Computed values

With ωB97X-D3(BJ), we obtain for the product complex of the gas-phase ligand exchange Zr(N(CH3)2)4 + Si2H6 → ZrH(N(CH3)2)3 + CH3N(CH3)SiH2SiH3 (spin multiplicity 1) a Zr-N distance (bond that the reaction breaks) of 2.34 Å, a Zr-N Mayer bond order (bond that the reaction breaks) of 0.34, a Si-H distance (bond that the reaction breaks) of 1.84 Å, a Si-H Mayer bond order (bond that the reaction breaks) of 0.32, a Zr-H distance (bond that the reaction forms) of 1.99 Å and a Zr-H Mayer bond order (bond that the reaction forms) of 0.48. Calculations on the protolysis reaction ZrCl4(g) + HN(CH3)2(g) → Zr(N(CH3)2)Cl3(g) + HCl(g) with ωB97X-D3(BJ) yield a Zr-N distance (new bond in the first product) of 1.97 Å, a Zr-N Mayer bond order (new bond in the first product) of 1.11, a Hirshfeld charge on the Zr in the first product of 0.63 e, a H-Cl distance (new bond in the second product) of 1.28 Å and a H-Cl Mayer bond order (new bond in the second product) of 0.99. Calculations on the second TS in the cleavage of the Zr-N linkage of the Zr(OH)3-NH2 cluster by HCl in water, modelling the surface oxide on an Zr nitride (3 further explicit waters, etchant at 1 mol/L, its parts already together, a path on which the metal first binds the new group; at this point: Zr-O forms and Zr-N breaks) with B3LYP-D4/C-PCM yield a Zr-N distance (bond to the leaving group) of 2.975 Å, a magnitude of the imaginary frequency of 168 cm-1, a Zr-O distance (forming bond) of 2.381 Å and an angle between the forming bond and the bond to the leaving group of 61 degrees.